monoclinic AgF3 [C2/c] by r2SCAN → shear modulus 13 GPa, Young's modulus 35 GPa
tetragonal LiSc2Ti2N5 [P41] by r2SCAN → shear modulus 145 GPa, Young's modulus 348 GPa
ZrSn3O8 [Cmmm] by r2SCAN → shear modulus 97 GPa, Young's modulus 252 GPa
orthorhombic HfRh6Ga5 [Cmmm] by r2SCAN → shear modulus 76.1 GPa, Young's modulus 204 GPa
Zn7Sn(SH)8Cl8 [P1] by r2SCAN → shear modulus 6 GPa, Young's modulus 15 GPa
Bi6WO12 [R-3] by r2SCAN+rVV10 → shear modulus 28 GPa, Young's modulus 75 GPa
cubic SbAs3O6 [P4332] by r2SCAN+rVV10 → shear modulus 13 GPa, Young's modulus 31 GPa
monoclinic TaSbO4F2 [C2/m] by r2SCAN → shear modulus 43 GPa, Young's modulus 99 GPa
cubic Sc3Al5O12 [Ia-3d] by r2SCAN → shear modulus 112 GPa, Young's modulus 282 GPa
orthorhombic CoTeSe [Pca21] by r2SCAN → shear modulus 51 GPa, Young's modulus 125 GPa
hexagonal YAl2 [P63/mmc] by r2SCAN → shear modulus 68 GPa, Young's modulus 160 GPa
orthorhombic Mo2NiPt3 [Pmmn] by r2SCAN → shear modulus 125 GPa, Young's modulus 326 GPa